Q: What does GGA-PBEsol give for Ni4SiPd3 [Pm]?
A: The average Pd-site bond length (first coordination sphere) is 2.559 Å.